DFT-r2SCAN gives NaSr2YRu4Si4 (space group P4/mmm) a theoretical energy band gap of 0.00 eV. DFT-r2SCAN gives Ra2Hf2Si3O12 (space group P213) (no spin) a formation energy of -3.38 eV per atom. DFT-r2SCAN predicts that a Co2SiP(001) slab (space group #11) (spin polarisation off) has a surface energy per unit area of 2.12 J/m^2. HSEsol gives Cs16Ag8Bi7IBr48 (space group #87) a formation energy of -1.19 eV per atom. DFT-r2SCAN gives Sr3LaH9 (strontium lanthanum hydride) (space group #221) a r2SCAN high-frequency relative permittivity of 4.20. r2SCAN+rVV10 predicts that CsZr18Si18Te18 (space group #139) has a formation energy of -0.90 eV per atom. r2SCAN+rVV10 gives Rb4AsBr3 (space group #4) a bulk modulus K of 12 GPa. DFT-r2SCAN predicts that the (10-11) surface of Sr2Th3Si3C (space group P63/mcm) has a surface energy per unit area of 0.99 J/m^2. DFT-r2SCAN predicts that GaTh2Hf3N3 (gallium thorium hafnium nitride) (space group #63) has a bulk modulus K of 164 GPa. RPBE gives the (201) surface of Ac2Pd2Pb (space group P4/mbm) a CH3 adsorption energy using the revised PBE functional of Hammer, Hansen and Nørskov of 0.74 eV. DFT-r2SCAN predicts that a CsSc3Ta2W2O16(100) slab (space group #13) has a semilocal ionisation potential IP = E_vac − EV of 3.43 eV and an electron affinity at the semilocal level of -0.41 eV. DFT-r2SCAN predicts that intermetallic Ru5Rh7 (space group #160) has a shear modulus of elasticity of 161 GPa and an elastic modulus of 411 GPa. r2SCAN+rVV10 gives V2W8Mo2O35 (vanadium tungsten molybdenum oxide) (space group #2) a theoretical minimum direct energy gap of 1.79 eV. r2SCAN+rVV10 gives ordered MoTe1.5Se0.5 (space group #64) an atomic volume of 24.5 Å³/atom. DD-r2SCANH with spin-orbit coupling predicts that Bi2ZrO4Se (space group #123) has a bandgap difference (lowest direct − fundamental, DD-r2SCANH) of 0.58 eV. r2SCAN+rVV10 gives In4AsSe3 (space group #139) an atomic volume of 24.0 Å³/atom. DFT-r2SCAN predicts that intermetallic Ir3Sn7 (space group #229) has a magnetic moment of 0.00 μB/atom. HSE06+D3 gives W7S30 (tungsten sulfide) (space group #1) a theoretical energy band gap of 2.40 eV. DFT-r2SCAN gives corundum (Al2O3) a m*_DOS,e of 0.40 m0, a m*_DOS,h of 5.86 m0, a smallest vertical gap to the next band up among states near the conduction band edge of 2.89 eV, a lightest principal electron mass of 0.39 m0, a maximum directional electron effective mass of 0.42 m0 and a splitting between the spin-up and spin-down conduction band minima of 0.00 eV. DFT-r2SCAN predicts that Na2PdPtCuAg (space group Cm) has an atomic volume of 17.6 Å³/atom. DFT-HSE06 gives KInTe2 (potassium indium telluride) (space group #166) a theoretical energy band gap of 0.96 eV. DFT-r2SCAN gives the (100) facet of HfVSi2 (hafnium vanadium silicide) (space group #55) a surface energy per unit area of 2.10 J/m^2. DFT-HSE06 predicts that Cu6Sn4Si6P12S (space group #217) has a theoretical energy band gap of 1.18 eV. DFT-HSE06 gives zinc-blende AlSb a theoretical minimum direct energy gap of 2.25 eV, a theoretical Eg^SOC of 1.55 eV, a density of 4.20 g/cm³ and an energy above the lowest-energy combination of other phases of -289 meV atom⁻¹. As measured, AlSb (F-43m) has a smallest direct gap of 2.39 eV (zincblende, at zone centre, extrapolated to 0 K), a band gap of 1.6 eV (zincblende, 0 K) and a density of 4.26 g/cm³ (cubic, 298 K).